Simulation summary

orthorhombic CoGe2(110)/trigonal MgCl2(0001) stack
functional: r²SCAN+rVV10
remark: this method failed a lab check: work of separation
ideal work of separation: 0.236 J/m^2

cubic TiW(100) [bcc (100)]/orthorhombic Co2Si(100) stack
functional: r²SCAN+rVV10
ideal work of separation: 5.84 J/m^2
closest atomic contact across the interface: 2.23 Å
contact potential difference Φ(film) − Φ(substrate): -0.259 eV

tetragonal MgF2(110)/monoclinic SrGeO3(10-1) stack
functional: r²SCAN+rVV10
ideal work of separation: 0.761 J/m^2
closest atomic contact across the interface: 1.96 Å
interfacial dipole: 0.647 eV

fcc Pt(100)/tetragonal FePd(001) stack, coincidence cell 2
functional: r²SCAN+rVV10
ideal work of separation: 6.44 J/m^2
closest atomic contact across the interface: 2.63 Å
contact potential difference Φ(film) − Φ(substrate): 1.42 eV

cubic AgBr(110)/monoclinic HfO2(10-1) stack
functional: r²SCAN+rVV10
ideal work of separation: 0.736 J/m^2
closest atomic contact across the interface: 2.20 Å
interfacial dipole: 0.333 eV

cubic AgCl(100)/cubic MnSe(100) stack
functional: r²SCAN+rVV10
ideal work of separation: 0.864 J/m^2
closest atomic contact across the interface: 2.74 Å
interfacial dipole: -0.203 eV

I41/amd ZrSiO4(100) on Pnma SrGd2O4(100)
functional: r²SCAN+rVV10
ideal work of separation: 1.14 J/m^2
closest atomic contact across the interface: 2.09 Å
interfacial dipole: 2.84 eV

monoclinic NbAs2(001)/orthorhombic AlGaN2(110) [wurtzite (10-10)] stack, coincidence cell 3
functional: r²SCAN+rVV10
remark: this method failed a lab check: work of separation
ideal work of separation: 2.15 J/m^2

orthorhombic GdAlO3(100)/cubic BeSe(110) stack
functional: r²SCAN+rVV10
ideal work of separation: 1.83 J/m^2
closest atomic contact across the interface: 1.59 Å
interfacial dipole: -1.69 eV

Im-3m Fe(110) on F-43m AlSb(110)
functional: r²SCAN+rVV10
remark: this method failed a lab check: work of separation
ideal work of separation: 2.27 J/m^2

bcc Na(111)/cubic CdF2(111) stack
functional: r²SCAN+rVV10
remark: this method failed a lab check: work of separation
ideal work of separation: 2.62 J/m^2

Ir(001) on LiTaO3(10−10) (lithium niobate structure)
functional: r²SCAN+rVV10
remark: this method failed a lab check: a work of adhesion's change between two substrates
ideal work of separation: 1.48 J/m^2
work of adhesion (capped at twice the metal surface energy): 1.48 J/m^2
contact angle: 126 °

monoclinic ScAl3N4(010) [wurtzite (11-20)]/hexagonal ZnO(11-20) stack
functional: r²SCAN+rVV10
ideal work of separation: 3.71 J/m^2
closest atomic contact across the interface: 1.84 Å
interfacial dipole: -0.832 eV

hexagonal Pt2B(10-10)/marcasite-type NiSb2(010) stack
functional: r²SCAN+rVV10
ideal work of separation: 1.83 J/m^2
closest atomic contact across the interface: 2.54 Å
contact potential difference Φ(film) − Φ(substrate): 0.788 eV

Ni(001)/X2 oxyorthosilicate-type Y2SiO5(−111) interface
functional: r²SCAN+rVV10
remark: this method failed a lab check: a work of adhesion's change between two substrates
ideal work of separation: 1.43 J/m^2
work of adhesion (capped at twice the metal surface energy): 1.43 J/m^2
contact angle: 121 °

Fm-3m NaF(100) on P42/mmc PtS(101)
functional: r²SCAN+rVV10
ideal work of separation: 0.413 J/m^2
closest atomic contact across the interface: 2.24 Å
interfacial dipole: -2.28 eV

tetragonal Ta2Se(001)/tetragonal Ti5Si4(001) stack
functional: r²SCAN+rVV10
ideal work of separation: 1.20 J/m^2
closest atomic contact across the interface: 2.46 Å
contact potential difference Φ(film) − Φ(substrate): 0.122 eV

Fm-3m CaSe(100) on Pm-3m BaSnO3(100), fit 2
functional: r²SCAN+rVV10
ideal work of separation: 0.841 J/m^2
closest atomic contact across the interface: 2.39 Å
interfacial dipole: -0.441 eV

I4/mcm CoSn2(100) on R-3 Ba2BiSbO6(0001), fit 3
functional: r²SCAN+rVV10
remark: this method failed a lab check: work of separation
ideal work of separation: 0.859 J/m^2

hexagonal PbI2(0001) [4H polytype]/tetragonal BaTe3(101) stack
functional: r²SCAN+rVV10
ideal work of separation: 0.256 J/m^2
closest atomic contact across the interface: 3.24 Å
interfacial dipole: 0.496 eV

cubic BaSe(100)/orthorhombic AlInN2(010) [wurtzite (10-10)] stack
functional: r²SCAN+rVV10
ideal work of separation: 0.762 J/m^2
closest atomic contact across the interface: 2.78 Å
interfacial dipole: -0.879 eV

MAX-phase V2GaC(0001)/cubic ZnS(110) stack, coincidence cell 3
functional: r²SCAN+rVV10
remark: this method failed a lab check: work of separation
ideal work of separation: 2.60 J/m^2

α2-Ti3Al(10-10)/rhombohedral KYS2(10-14) stack
functional: r²SCAN+rVV10
remark: this method failed a lab check: work of separation
ideal work of separation: 1.28 J/m^2

cubic SrTiO3(110)/orthorhombic RuSb2(110) stack
functional: r²SCAN+rVV10
ideal work of separation: 0.590 J/m^2
closest atomic contact across the interface: 2.08 Å
interfacial dipole: -0.522 eV